First-principles data

PtCd2 in Fm-3m by DFT-LDA (remark: doubtful) → average DOS within approximately ±0.4 eV of the Fermi level 0.332 states/eV per atom